| Crystal | Space group | Case | Functional | Mean distance to the nearest neighbour [Å] | Distance between the film's outermost nuclei [Å] | Shortest distance between two atoms [Å] |
|---|---|---|---|---|---|---|
| ordered Hf0.5Ti0.5O2 (001) surface | C2/m, monoclinic | d_slab = 13.1 Å | r²SCAN | 1.898 | 11.27 | 1.791 |